Q: What does rev-vdW-DF2 give for solid C8H12O8Si (SMILES CC(=O)O[Si](OC(C)=O)(OC(C)=O)OC(C)=O) (molecular crystal, space group P-421c, Z = 2 in the primitive cell) (remark: this method missed its lab check on differences between like compounds; probably too high, as the crystal has no thermal expansion or disorder)?
A: The entropy change on sublimation at 298 K and 1 bar is 263 J/(mol K).